PBEsol gives a HfSb(110) slab (space group P2$_1$3, No. 198) a work function of 4.49 eV.